{"compound": "NbV2C2", "space_group": "R-3m", "system": "(11-20) surface, 6.0 Å film", "method": "GGA-PBEsol", "surface energy γ [J m-2]": 3.46}
{"compound": "Pd2Sn3", "space_group": "P63/mmc", "system": "(0001) surface, 6.5 Å film", "method": "r2SCAN+SOC", "surface energy γ [J m-2]": 0.80}
{"compound": "BaMg2As2 (barium magnesium arsenide)", "space_group": "I4/mmm", "system": "(100)-oriented surface, thickness t = 4.3 Å", "method": "r²SCAN", "surface energy γ [J m-2]": 0.63}
{"compound": "Cr3N (chromium nitride)", "space_group": "P6_322", "system": "(11-20)-oriented surface, thickness t = 11.5 Å", "method": "HSE12s", "remark": "doubtful: it includes the strain energy of another functional's geometry", "surface energy γ [J m-2]": 2.36}
{"compound": "Ba2CuO3", "space_group": "Immm", "system": "(100) surface, 3.8 Å film", "method": "MS-PBEl", "remark": "doubtful: it includes the strain energy of another functional's geometry", "surface energy γ [J m-2]": 0.54}
{"compound": "intermetallic Ag2CuIn4", "space_group": "C2/m", "system": "(110)-oriented surface, thickness t = 4.1 Å", "method": "r2SCAN+SOC", "remark": "doubtful: it includes the strain energy of another functional's geometry", "surface energy γ [J m-2]": 0.76}
{"compound": "V3C (vanadium carbide)", "space_group": "Cmcm", "system": "(010)-oriented surface, thickness t = 12.6 Å", "method": "PET-MAD-S 1.6 (machine-learned potential)", "surface energy γ [J m-2]": 2.89}
{"compound": "intermetallic MgZr3Ti2", "space_group": "P4/mmm", "system": "(110)-oriented surface, thickness t = 8.5 Å", "method": "HSE", "remark": "doubtful: it includes the strain energy of another functional's geometry", "surface energy γ [J m-2]": 1.61}
{"compound": "MgBeSe2 (magnesium beryllium selenide)", "space_group": "Cm", "system": "(010)-oriented surface, thickness t = 7.7 Å", "method": "PET-MAD-S 1.6+D3(BJ) (machine-learned potential)", "surface energy γ [J m-2]": 0.59}
{"compound": "Sc2Ge (scandium germanide)", "space_group": "P4/nmm", "system": "(001)-oriented surface, thickness t = 22.3 Å", "method": "DFT-LDA", "remark": "doubtful: it includes the strain energy of another functional's geometry", "surface energy γ [J m-2]": 1.09}
{"compound": "intermetallic TiNi2CuAl2", "space_group": "Amm2", "system": "(010)-oriented surface, thickness t = 8.5 Å", "method": "r2SCAN+rVV10", "remark": "doubtful: it includes the strain energy of another functional's geometry", "surface energy γ [J m-2]": 1.82}
{"compound": "ZrGaSe (zirconium gallium selenide)", "space_group": "P4/nmm", "system": "(100)-oriented surface, thickness t = 3.7 Å", "method": "MACE-MPA-0 (machine-learned potential)", "surface energy γ [J m-2]": 0.72}
{"compound": "intermetallic YPd6Zn5", "space_group": "Cmmm", "system": "(010)-oriented surface, thickness t = 6.2 Å", "method": "PET-MAD-S 1.6 (machine-learned potential)", "surface energy γ [J m-2]": 1.36}
{"compound": "intermetallic WPtAu", "space_group": "P4/nmm", "system": "(101)-oriented surface, thickness t = 8.1 Å", "method": "PET-OMat-S (machine-learned potential)", "surface energy γ [J m-2]": 1.67}
{"compound": "intermetallic Sr2AgBi", "space_group": "Fm-3m", "system": "(110)-oriented surface, thickness t = 14.0 Å", "method": "PBEsol+D3(BJ)", "surface energy γ [J m-2]": 0.98}
{"compound": "Ca3Ga4Si2", "space_group": "C2/m", "system": "(110) surface, 7.8 Å film", "method": "HISS", "remark": "doubtful: it includes the strain energy of another functional's geometry", "surface energy γ [J m-2]": 1.15}
{"compound": "intermetallic Co2Ni3Al2", "space_group": "C2/m", "system": "(100)-oriented surface, thickness t = 7.5 Å", "method": "PET-OMat-S (machine-learned potential)", "surface energy γ [J m-2]": 2.31}
{"compound": "intermetallic Nb5Mo", "space_group": "P4/mmm", "system": "(110)-oriented surface, thickness t = 4.6 Å", "method": "MACE-MPA-0 (machine-learned potential)", "surface energy γ [J m-2]": 2.13}
{"compound": "intermetallic Ba2PtAl", "space_group": "R3m", "system": "(11-20)-oriented surface, thickness t = 4.4 Å", "method": "PET-MAD-S 1.6 (machine-learned potential)", "surface energy γ [J m-2]": 0.48}
{"compound": "MoPt4", "space_group": "I4/m", "system": "(100) surface, 9.3 Å film", "method": "r²SCAN", "surface energy γ [J m-2]": 2.63}
{"compound": "KMg2Cd2As3 (potassium magnesium cadmium arsenide)", "space_group": "R-3m", "system": "(11-20)-oriented surface, thickness t = 6.6 Å", "method": "SOGGA", "remark": "doubtful: it includes the strain energy of another functional's geometry", "surface energy γ [J m-2]": 0.57}
{"compound": "alpha-PbO2", "system": "(010)-oriented surface, thickness t = 8.9 Å", "method": "HSE", "remark": "doubtful: it includes the strain energy of another functional's geometry", "surface energy γ [J m-2]": 0.95}
{"compound": "MgAgCl3", "space_group": "R-3", "system": "(11-20) surface, 13.0 Å film", "method": "SOGGA", "remark": "doubtful: it includes the strain energy of another functional's geometry", "surface energy γ [J m-2]": 0.23}
{"compound": "rutile MoO2", "space_group": "P42/mnm", "system": "(101) surface, 5.2 Å film", "method": "PET-OMat-S (machine-learned potential)", "surface energy γ [J m-2]": 1.34}